{"formula": "bare a-InGaZnO4 surface", "case": "surface In atom (bonded to 4 O, and to N of the adsorbate; 1.0 Å below the adsorbate-free surface's top heavy atom) beside intact adsorbed In(NMe2)3, coverage 0.86 per nm²", "xc": "r2SCAN on r2SCAN+rVV10 geometries", "remark": "one small patch, and a learned potential made the glass", "Bader atomic charge q(In) in the electronic ground state [e]": 1.83, "Bader charge on core-ionised In, counting the hole's positive charge [e]": 2.24}
{"formula": "bixbyite In2O3", "sg": "Ia-3", "case": "interstitial H, charge +1", "xc": "r2SCAN meta-GGA", "average net Bader charge of 2 indium atoms at a distance of 2.9 Å from the defect centre [e]": 1.94, "Bader charge of one In atom 3.0 Å from the defect center [e]": 1.93, "Bader charge of one O atom 3.2 Å from the defect center [e]": -1.28, "Bader charge of one O atom 3.5 Å from the defect center [e]": -1.28, "average net Bader charge of 2 oxygen atoms at a distance of 3.6 Å from the defect centre [e]": -1.28, "Bader charge of one In atom 3.7 Å from the defect center [e]": 1.92}